Computed values

compound  method  remark  thermochemical threshold E_th(0 K) [eV]
electron-impact dissociative attachment of GaF(OH) gas forming Ga(OH) and F⁻  ωB97M-V//ωB97X-D3(BJ)  not checked against measurements  -0.22
gas-phase dissociative electron attachment e⁻ + SnMe2(OMe)2 → SnMe(OMe)2 + CH3⁻  r2SCAN-D4//ωB97X-D3(BJ)  not checked against measurements  2.68
gas-phase dissociative electron attachment e⁻ + Al(CH2Ph)Cl2 → Al(CH2Ph)Cl⁻ + Cl  B2GP-PLYP-D3(BJ)//ωB97X-D3(BJ)  not checked against measurements  3.24
the gas-phase dissociative electron attachment e⁻ + WCl4(OH) → WCl4 + OH⁻  B2GP-PLYP-D3(BJ)//ωB97X-D3(BJ)  not checked against measurements  1.87